{"formula": "Rh3WMg2", "sg": "#123", "xc": "DFT (PBEsol)", "density of states N(E) averaged over approximately E_F ± 0.4 eV [states/eV per atom]": 0.614}
{"formula": "ZrNbSe2Te2", "sg": "P2/m", "case": "neutral Se vacancy, 24-atom cell", "xc": "optB88-vdW", "density of states N(E) averaged over approximately E_F ± 0.4 eV [states/eV per atom]": 0.499}